Crystal & Symmetry & Theory & Result \\
\hline
GeSSe & Ima2, no. 46 & r2SCAN+rVV10 & V/N 27.7 A^3/atom \\
As₂NiO₉Sr₃ & P3̄m1, no. 164 & HSE06 & highest spin magnetic moment among all atomic sites 1.744 μB \\